1. copper niobium oxide (CuNbO3) (#14), -2% biaxial strain in the (001) plane: DFT (r2SCAN) maximum distance from O to its first-shell neighbors 2.286 Å, strain component in the direction normal to (001) 2.678 %
2. C6F8O4 (#2): HSE06+D3 maximum distance from O to its first-shell neighbors 1.382 Å
3. calcium scandium oxide (CaSc2O4) (#62): DFT (r2SCAN) maximum distance from O to its first-shell neighbors 2.417 Å
4. MnGa2SbO8 (Cmmm): DFT (r2SCAN) maximum distance from O to its first-shell neighbors 2.004 Å
5. WTeO6 (#65), +0.8% biaxial strain in the (100) plane: DFT (r2SCAN) maximum distance from O to its first-shell neighbors 1.922 Å, strain component in the direction normal to (100) -0.253 %
6. C5H5NO3S (#14), at 1.5 GPa: HSE06+D3 maximum distance from O to its first-shell neighbors 1.452 Å, volume change -6.339 %
7. C10H6Br2N2O4 (#2), at 1 GPa: HSE06+D3 maximum distance from O to its first-shell neighbors 1.225 Å, volume change -7.809 %
8. C4H8N10O8 (#2), at 6 GPa: r2SCAN+D3(BJ) maximum distance from O to its first-shell neighbors 1.344 Å, volume change -16.02 %